{"compound": "amorphous indium-gallium oxide (1:5 In:Ga)", "system": "Ga atom (neighbours O at 1.86, 1.89 and 1.92 Å; H at 1.56 Å; nearest metal In at 3.12 Å; 1.56 Å from the defect) at an O vacancy holding one H (charge +1; as H on metal; the missing O was bonded to 1 In and 2 Ga; nearest metals Ga at 1.8 Å, In at 2.3 Å, Ga at 3.0 Å, Ga at 3.6 Å and Ga at 3.7 Å)", "method": "HSE06 ΔSCF on r2SCAN geometries", "remark": "not checked against measurements; a learned potential made the glass; includes a lasting rearrangement of the glass; without the cell's charged background, about 0.2 eV higher per unit of positive charge", "Ga 2p core-level binding energy shift relative to the Ga average in the defect-free film [eV]": 0.00}